Simulation summary

Crystal  Symmetry  Functional  Magnetic moment [μB per atom]
Hf2TcRu  Fm-3m  r2SCAN  0.00
KLu2AuO4  P-3m1  r2SCAN+rVV10  0.00
Tl2NiCoCl6  P2/m  r2SCAN+U+rVV10  0.00
Ni7Se6  P-62m  r2SCAN  0.00
V2OBr2  I4/mmm  r2SCAN+U  0.00
Y2RhAgBi2  I-42d  r2SCAN+rVV10  0.00
K3Bi (potassium bismuthide)  P6_3/m  r2SCAN+rVV10  0.00
Ta2Re  I4/mmm  PBE  0.00